Computed values

Task: estimate the DD-PBE0 on HSE06 geometries result for B at the C position neighboring P at the C position (B_C–P_C) in 4H-SiC (4H polytype, charge +1, spin 1/2, on the quasi-cubic site of C and the quasi-cubic site of C, about C1 symmetry, nucleus: C with 4 Si at 1.85 to 1.90 Å, 3.1 Å from the atom with the most spin).
Answer: isotropic ¹³C hyperfine coupling constant 4.85 MHz, ¹³C anisotropic hyperfine parameter b (A∥ = a + 2b) 4.18 MHz and net unpaired spin inside the atomic Voronoi polyhedron 0.036 electrons

Q: What does r²SCAN on HSE06 geometries give for a substitutional Mn dopant in carbon (C) (space group Fd-3m) (charge 0, spin 1/2, about D2d symmetry, nucleus: C with 4 C at 1.54 to 1.55 Å, 2.96 Å from the atom with the most spin, mean of 8 alike) (remark: in a test radical the isotropic part was over 25% off the all-electron value)?
A: The isotropic ¹³C hyperfine coupling constant is -1.67 MHz and the ¹³C anisotropic hyperfine parameter b (A∥ = a + 2b) is 0.81 MHz.